Computed values

Within DFT (PBEsol), BaSr2O3 (Immm) (remark: without LO-TO splitting) is found to have a highest-frequency Γ mode without LO–TO splitting of 482 1/cm.